Li$_{7}$Ge$_{2}$AsO$_{10}$ (space group C2/m, #12) by DFT-HSE06 => calculated smallest direct band-gap energy E$_{g}$,dir 5.53 eV